Calculated properties

Zn2Pb3S5 (space group R3m, no. 160) by rVV10 (remark: without LO-TO splitting) => top zone-centre optical mode 339 1/cm
Ca2PtO4 (space group Pbam) by r²SCAN (remark: without LO-TO splitting) => top zone-centre optical mode 604 1/cm
Al2Co3V (space group P4/mmm, no. 123), +1.2% uniaxial strain along [001] by PET-OMat-S (machine-learned potential) (remark: without LO-TO splitting) => top zone-centre optical mode 356 1/cm
LiThNSe (space group R-3m) by r²SCAN (remark: without LO-TO splitting) => top zone-centre optical mode 567 1/cm
NiPtCo2Mo2 (space group P4/mmm, no. 123) by PBEsol (remark: without LO-TO splitting) => top zone-centre optical mode 279 1/cm
AlLiRb2Cl6 (space group Fm-3m, no. 225) by MACE-MPA-0 (machine-learned potential) (remark: without LO-TO splitting) => top zone-centre optical mode 329 1/cm
PdRb2F5 (space group P4/mmm, no. 123), -1.2% biaxial strain in the (100) plane by r²SCAN (remark: without LO-TO splitting) => top zone-centre optical mode 559 1/cm
Ca2PI (space group R-3m, no. 166) by PET-OMAD-S (machine-learned potential) (remark: without LO-TO splitting) => top zone-centre optical mode 252 1/cm
AlAu3Pd4 (space group I4/mmm, no. 139) by PET-OMat-S (machine-learned potential) (remark: without LO-TO splitting) => top zone-centre optical mode 213 1/cm
Cd3BeTe4 (space group P3m1, no. 156) by r2SCAN+D3(BJ)-ATM (remark: without LO-TO splitting) => top zone-centre optical mode 457 1/cm
Pb6SSe5 (space group C2/m, no. 12) by HISS (remark: without LO-TO splitting) => top zone-centre optical mode 171 1/cm
AlGa2AsSb2 (space group P3m1, no. 156), +0.75% uniaxial strain along [0001] by PBEsol (remark: without LO-TO splitting) => top zone-centre optical mode 323 1/cm